Simulation summary

r2SCAN+rVV10 gives one N2 molecule in amorphous silicon oxycarbide with 9% C and no H (modelled as Si42C10O64) (at one cell's bottleneck, in a ring of 12 Si, 1 C and 11 O atoms, centred 2.82 Å from the nearest atom of the undisturbed glass, closest contact N to O 2.90 Å, at the transition state) (remark: the glass is a bond-switching model; for the intact gas, which may also react with the glass; the top is approximate, as no saddle converged) a net AIM charge on the molecule of 0.00 e, a bond length of the molecule of 1.112 angstrom, a max. glass-atom displacement of 0.07 angstrom and a glass-network distortion energy ΔE_dist of 0.01 eV.
r2SCAN+rVV10 with PBEsol's Born charges and ε∞ predicts that an anatase TiO2 supercell of 16 formula units with 1 Ti replaced by Zn and 1 O vacancy (lowest arrangement found, stress-free, space group Pm, the ideal anatase cell's axes a ≤ b, single domain at 0 K and fixed strain) (remark: this method missed its lab check; the cell is polar, so this may be a frozen ferroelectric's response) has a secant permittivity along b between ±1 MV/cm of 54.5, an induced polarisation along the b axis at 1 MV/cm, in the stiffer sense of 4.70 μC/cm², a Wst (1 MV/cm, E ∥ b, stiffer sense) of 2.31 J/cm³, an electric-field-induced polarisation under 1 MV/cm in the more polarisable sense of the b axis of 4.78 μC/cm² and a volumetric capacitive energy density at 1 MV cm⁻¹ along b, for the field sign giving the larger induced polarization of 2.38 J/cm³.
r2SCAN+rVV10 gives dicobalt hexacarbonyl tert-butylacetylene adsorbed on hydroxylated bixbyite Y2O3(111), with 3.1 bridging OH per nm² (molecular adsorption, coverage 0.52 nm⁻²) a q_ads (Bader, net) of -0.37 e and a vacuum-level change caused by the adsorbate of 0.94 eV.
one-shot HSE06 on r2SCAN+rVV10 orbitals and geometries gives a substrate-free film of 6 cation layers cut parallel to (100) from crystalline GeO2 of the α-PbO2 structure type (Pbcn) (indexed with a = 4.3 Å, b = 5.3 Å, c = 4.8 Å, no adsorbates) (remark: not checked against measurements; the k-mesh can miss a band edge) an ionisation energy I (mean of top and bottom faces) of 9.64 eV, an electron affinity referenced to the mean vacuum level of the two surfaces of 6.05 eV and a theoretical bandgap energy (counting any surface states) of 3.6 eV.
DFT-r2SCAN predicts that an O atom (bonded to 1 In, 1 Ga and 1 Zn; to 1 In and 3 Zn without the defect; 2.09 Å from the defect) at an O vacancy (charge +2; the missing O was bonded to 1 Ga and 3 Zn; nearest metals Zn at 1.8 Å, Zn at 2.3 Å, Zn at 2.3 Å, Ga at 2.3 Å and Ga at 3.2 Å) in a-InGaZnO (In:Ga:Zn = 1:1:4) (remark: not checked against measurements; a learned potential made the glass; includes a lasting rearrangement of the glass; without the cell's charged background, about 0.2 eV higher per unit of positive charge; with the core hole its sign may differ) has an initial-state O 1s binding energy relative to the average for oxygen in the defect-free film of -0.28 eV and an initial-state ΔBE(O 1s) vs. the same atom without the defect of 0.56 eV.
DFT-PBEsol predicts that polar orthorhombic (Pca21) Hf0.5Zr0.5O2 with Pb on 9.38% of the cation sites and compensating vacancies on 4.69% of the O sites (stress-free, one quasi-random Zr15Hf14Pb3O61 cell, uniform polarization reversal with oxygen crossing the cation planes, through Pbcm) (remark: not checked against measurements) has a polarisation switching barrier of 116.2 meV per formula unit, an E_reversed − E_initial (dopants fixed in place) of 1.9 meV per formula unit and a ferroelectric polarization Ps along c, half of the total reversal 2P_s of 62.1 μC/cm².
rev-vdW-DF2//r2SCAN+rVV10 gives the reaction ZrCp(NMe2)3 → Zr(C5H5)(NMe2)2* + NMe2* (ZrCp(NMe2)3 = (cyclopentadienyl)tris(dimethylamido)zirconium) on W(110) (clean surface) (A = 1.13 nm² per cell) (remark: r2SCAN+rVV10 missed its lab check on barriers; crowded by its periodic images) an energy of the transition state with respect to the separated reactants of -2.68 eV.
r2SCAN+rVV10 gives one Mo atom on unsupported monolayer 1H-MoS2 with a 21.8° tilt boundary of pentagon-heptagon pairs, S-S bonded (adsorption site, 120-atom periodic sheet) (remark: the cell has a second, opposite boundary; the spin state depends on the k-mesh) an energy of the highest occupied state referenced to the atom-side vacuum level of -5.51 eV and a lowest unoccupied molecular orbital (LUMO) energy with respect to the vacuum on the atom's side of the sheet of -5.43 eV.
DFT-r2SCAN gives an In atom (neighbours O at 2.12, 2.18, 2.21, 2.25, 2.33 and 2.48 Å; nearest metal Zn at 3.14 Å; 4.6 Å from the defect) at an O vacancy (charge +1; the missing O was bonded to 3 In and 1 Zn; nearest metals In at 2.1 Å, In at 2.3 Å, In at 2.4 Å, Zn at 2.4 Å and Zn at 3.0 Å) in amorphous form of InGaZnO4 (remark: not checked against measurements; a learned potential made the glass; it may ionize in a larger cell; this method's Ga and In couplings were 30 to 70% too small in two measured radicals; the isotropic part lacks core polarization; this form is never the stable one in HSE06) an A_iso(¹¹⁵In) of 268 MHz, an A_min(¹¹⁵In) (hyperfine principal value of smallest magnitude) of 264 MHz, a principal hyperfine parameter Aii of ¹¹⁵In (second largest in magnitude) of 264 MHz and a largest-magnitude principal value of the ¹¹⁵In hyperfine tensor of 276 MHz.
DFT-r2SCAN predicts that wurtzite AlN co-doped with Mg (8.33% of cation sites) and Zr (8.33% of cation sites) ((0001) thin film under -2% biaxial strain, one quasirandom Al40Mg4Zr4N48 supercell, monodomain state) (remark: the same calculation in r2SCAN+rVV10 missed its lab check) has an effective piezoelectric coefficient d33,f of a clamped film along the film normal of 4.02 pm/V.
r2SCAN+rVV10 gives the etch step (*N)2(*NH)SiF + HF(g) + H2O(g) → (*N)2SiF2···*NH2 + H2O(g) (HF adding across the Si-N back bond (to *NH), with H2O as the proton's relay) on β-phase Si3N4 (0001) surface functionalized with OH at 6.0 groups/nm² and NH at 6.0 groups/nm² (simulation cell of 1.50 nm²) (remark: one edge is a state of the slab's back; the surface is metastable, as it has a lower form) a theoretical thin-slab energy gap before the reaction step, taking surface states into account of 4.62 eV, a theoretical E_gap (thin slab, incl. surface states, TS) of 4.58 eV and a theoretical thin-slab band gap including surface states after the reaction step and removal of any gaseous product of 4.59 eV.
r2SCAN + T-matrix and Boltzmann transport gives Cl on P's site in zinc-blende InP (space group F-43m) (charge +2, no free-carrier scattering, 1e20 defects/cm³) (remark: this method missed its lab check on dopants that give free carriers) an average phonon-defect relaxation rate 1/τ at 0.5 THz, mass mismatch only of 7.7e-05 ns⁻¹, an average phonon-defect relaxation rate 1/τ at 1 THz, mass mismatch only of 0.0016 ns⁻¹, an average phonon-defect relaxation rate 1/τ at 1.5 THz, mass mismatch only of 0.015 ns⁻¹, an average phonon-defect relaxation rate 1/τ at 2 THz, mass mismatch only of 0.069 ns⁻¹ and an average phonon-defect relaxation rate 1/τ at 3 THz, mass mismatch only of 0.041 ns⁻¹.
scalar-relativistic LDA gives an isolated pair of neutral Si and Sb atoms (lowest electronic state found, relative to the separate atoms) (remark: not checked against measurements; the basis may hold a barely bound electron too tightly) an interaction potential at an internuclear distance of 0.4 Å of 2482.1 eV.
DFT-r2SCAN gives a substitutional arsenic impurity at the zirconium site in m-zirconium oxide (defect charge of -1) an As–O distance (5th nearest O atom) of 2.62 angstrom, an As–O stretching force constant for the 5th nearest O atom of -1.1 eV/Å², an As–O distance (6th nearest O atom) of 2.64 angstrom, an As–O stretching force constant for the 6th nearest O atom of -0.9 eV/Å², an As–O distance (7th nearest O atom) of 2.72 angstrom and an As–O stretching force constant for the 7th nearest O atom of -0.8 eV/Å².
r2SCAN+rVV10 gives a C atom (in C3H9Si; bonded to 3 H and Si; one of 3 alike) of reacted SiHMe3 (split into C3H9FSi (with F from the slab, with no bond to the surface) and H (on Si)) on F–Si(100)(2×1) with one Si–F bond per dimer atom (adsorption density 0.85 nm⁻²) (remark: other products may be lower) a C-H bond distance of 1.09 angstrom, a C-Si bond distance of 1.85 angstrom and a vertical position with respect to the top non-H surface atom prior to adsorption of 2.8 angstrom.
transition-state theory on rev-vdW-DF2//r2SCAN+rVV10 gives tris(acetylacetonato)ruthenium adsorbed on amorphous MoO3 with 4.1 OH/nm² (model of the native oxide on Mo) (at a gas pressure of 10 Pa, in a 1.46 nm² simulation cell) (remark: not checked against measurements; an electron probably moves on adsorption; one patch of a glass that a learned potential made; the adsorbed molecule is an ion) a log10 of the equilibrium fractional coverage by the intact molecule at 250 °C, ignoring reactions of -2.3.
r2SCAN+rVV10 gives an m-HfO2 (011) slab in vacuum (P21/c, 8 cation layers) (3 NH3 adsorbed on each surface per 37 Å² cell) (remark: not checked against measurements; sensitive to the arrangement of H; the k-mesh can miss a band edge) an electron affinity (E_vac − bulk EC), higher-E_vac face of -0.13 eV and an electron affinity from the bulk CBM at the surface with the lower vacuum level of -0.24 eV.
ωB97M-V//ωB97X-D3(BJ) gives the gas-phase dissociative electron attachment e⁻ + SiMeI2 → SiI2 + CH3⁻ (remark: not checked against measurements) a 0 K thermochemical limit for the reaction of 1.99 eV.
scalar-relativistic r2SCAN predicts that an isolated Ar⁰–Hg⁰ atom pair (state: lowest found, energy reference: free atoms) (remark: not checked against measurements) has an interaction potential at an internuclear distance of 0.7 Å of 677.2 eV, an interaction potential at an internuclear distance of 0.8 Å of 408.1 eV, an interaction potential at an internuclear distance of 0.9 Å of 253.4 eV, an interaction potential at an internuclear distance of 1 Å of 163.0 eV, an interaction potential at an internuclear distance of 1.1 Å of 107.9 eV and an interaction potential at an internuclear distance of 1.2 Å of 72.82 eV.
r2SCAN+rVV10 predicts that the reaction NH2* + aniline → NHPh* + NH3 (surface group's replacement) on GaN(10-10) fully covered by NH2 on the top Ga sites and H on the top N sites, one per site (A = 0.99 nm² per surface cell) (remark: not checked against measurements) has an adsorption energy prior to reaction, negative for binding of -0.73 eV, a reaction energy after desorption of the gaseous product, relative to the separated reactants of -0.20 eV, an overall reaction energy at the best site found, separated reactants to separated products of -0.32 eV, an energy of the adsorbed products relative to the separated reactants, before desorption of -0.71 eV and a desorption energy of the gas-phase product of 0.51 eV.
HSE06 (partly with r2SCAN force constants) + T-matrix and Boltzmann transport gives Re on Al's site in α-Al2O3 (space group R-3c) (charge +1, 3 unpaired electrons, no free-carrier scattering, 1e20 defects/cm³, averaged over directions) (remark: the same calculation in r2SCAN missed its lab check on dopants that give free carriers; the defect's scattering is probably a little low; leaves out scattering by the defect's spin or reorientation; may not be converged in the phonon mesh) a LTC at 300 K with the defect modelled solely by changes in interatomic force constants of 34.1 W m-1 K-1.
HSE06 ΔSCF on r2SCAN geometries gives a Ga atom (neighbours O at 1.83, 1.85 and 1.88 Å; H at 1.66 Å; nearest metal Zn at 3.06 Å; 1.66 Å from the defect) at an O vacancy holding one H (charge +1; as H on metal; the missing O was bonded to 1 In, 2 Ga and 1 Zn; nearest metals Ga at 1.8 Å, Zn at 1.9 Å, In at 2.6 Å, Ga at 2.9 Å and Ga at 3.3 Å) in a-InGaZnO (In:Ga:Zn = 1:3:6) (remark: not checked against measurements; a learned potential made the glass; includes a lasting rearrangement of the glass; without the cell's charged background, about 0.2 eV higher per unit of positive charge) a XPS chemical shift ΔEb of the Ga 2p level relative to its mean in the defect-free film of 0.44 eV.
scalar-relativistic r2SCAN gives an isolated pair of neutral F and La atoms (lowest electronic state found, relative to the separate atoms) (remark: not checked against measurements; the basis may hold a barely bound electron too tightly) an interaction potential at an internuclear distance of 0.35 Å of 2541.2 eV.
r2SCAN with semicore states gives an O atom (bonded to 2 In and 1 Ga at 1.77 to 2.17 Å) in amorphous In-Ga oxide (In:Ga = 1:1) (defect-free, quenched sample 4) (remark: such values missed their lab check; a learned potential made the glass) a ¹⁷O NMR quadrupolar coupling parameter C_Q of 4.73 MHz.